{"formula": "Lu2NbVO8", "sg": "I-4", "xc": "HSE06 hybrid DFT", "calculated density [g/cm³]": 7.309, "average nearest-neighbour interatomic distance [Å]": 1.871, "lattice constant a [Å]": 5.076, "c [Å]": 10.96, "average nearest-neighbor distance around V (CN = 4) [Å]": 1.719, "average nearest-neighbor distance around Nb (CN = 4) [Å]": 1.856}
{"formula": "C₄Ge₂Pb₃Sn₃", "sg": "Cm", "xc": "r2SCAN meta-GGA", "average nearest-neighbor distance around Pb (CN = 2) [Å]": 2.348, "average nearest-neighbor distance around Sn (CN = 2) [Å]": 2.216}